Within rVV10, triclinic Sn2S3Se [P-1] (biaxially strained by +1.6% in the (100) plane, cell otherwise fixed) (remark: without LO-TO splitting) is found to have a top zone-centre optical mode of 290 1/cm. YZn2Ga2 [I4/mmm] (at 4.5 GPa) was studied in HSE (remark: without LO-TO splitting), where its top zone-centre optical mode equals 279 1/cm. orthorhombic Y2Ir2Ga [Immm] was studied in vdW-DF3-opt1, where its electronic DOS in a window of about ±0.2 eV centered on the Fermi energy equals 0.556 states/eV per atom. Mo2Ru3 [I4/mmm] was studied in PET-OMat-S (machine-learned potential) (remark: without LO-TO splitting), where its top zone-centre optical mode equals 255 1/cm. CrB-type calcium monosilicide (-3% strain along the [100] axis, no transverse cell relaxation) was studied in GGA-PBEsol, where its frequency of the lowest Γ-point optical mode (negative values denote imaginary frequencies) equals 161.8 1/cm, its electron-phonon mass enhancement parameter λ equals 0.252 and its average distance an electron travels between collisions at 300 K equals 9.339 nm. rhombohedral Sc2GeS [R-3m] was studied in DFT-LDA, where its V/N equals 18.0 Å^3/atom. Ga5P3As2 [Cm] (at 1 GPa) was studied in GFN1-xTB (tight binding), where its V/N equals 22.7 Å^3/atom. rhombohedral Ti2ZnGa3 [R-3m] (lattice fixed to that of Zr2ZnGa3) was studied in PBEsol+DMFT, where its max. long-lived d moment (PM state) equals 0.300 μ_B, its largest instantaneous d-shell moment m_inst equals 1.696 μ_B and its quasiparticle mass enhancement equals 1.300.